binary-encounter-Bethe (BEB) theory on Hartree-Fock orbitals with an ωB97M-V threshold predicts that gaseous RuClBr2 (name: dibromochlororuthenium) (remark: not checked against measurements; Hartree-Fock's electronic state may differ from DFT's) has a σ$_{ion}$ (total, electron impact, 10 eV) of 0.0319 Å², a σ$_{ion}$ (total, electron impact, 12 eV) of 0.340 Å², a σ$_{ion}$ (total, electron impact, 15 eV) of 2.25 Å², a σ$_{ion}$ (total, electron impact, 20 eV) of 5.91 Å², a σ$_{ion}$ (total, electron impact, 30 eV) of 10.5 Å² and a σ$_{ion}$ (total, electron impact, 50 eV) of 14.0 Å².
PBE0-D3(BJ)//ωB97X-D3(BJ) predicts that the gas-phase dissociative ionization e⁻ + SiCpH2 → SiCpH + H⁺ + 2 e⁻ (remark: not checked against measurements) has a thermodynamic threshold (T = 0 K) of 15.81 eV.